Computed values

PET-OMAD-S+D3(BJ) (machine-learned potential) gives In$_{5}$GaTe$_{2}$Se$_{4}$ [P3m1, no. 156] a bulk elastic modulus of 33 GPa.